* SiO₂(101) (α-cristobalite, single SiOH: 4.9 nm⁻²), C atom (in C7H12HfN; bonded to 3 H and N; C-N 1.45 Å) of the adsorbed product of the step O-Hf(C5H5)(NMe2)2* + H2 → O-HfH(C5H5)(NMe2)* + HNMe2 (earlier: HfCp(NMe2)3 binds at O-H and loses NMe2 as HNMe2), surface coverage 0.61 nm⁻²: HSE06 ΔSCF on r²SCAN+rVV10 geometries (remark: not checked against measurements; the product may have lower forms) C 1s core-level shift relative to C bonded to 3 H and one N in gas-phase CpHf(NMe2)3 0.25 eV
* O(2×2)/Ru(0001) surface with hcp-site O at 1/4 ML coverage, C atom (in C2H6N; bonded to 3 H and N; C-N 1.46 Å) of the adsorbed product of the step Hf(NMe2)4 → Hf(NMe2)3* + NMe2*, surface coverage 0.99 nm⁻²: r²SCAN ΔSCF on r²SCAN+rVV10 geometries (remark: not checked against measurements; the product may have lower forms) binding-energy shift ΔE_B of the C 1s level from that of C bound to 3 H and N in gaseous Hf[N(CH3)2]4 after addition of the adsorbate-free surface's work function φ -0.45 eV, initial-state shift ΔE_init(C 1s) relative to C bonded to 3 H and N in a free Hf(NMe2)4 molecule, corrected by adding the work function of the slab without adsorbate 2.20 eV, final-state (screening) part of the C 1s shift (relative to C bonded to 3 H and N in gaseous Hf(NMe2)4, after adding the adsorbate-free surface's work function) -2.65 eV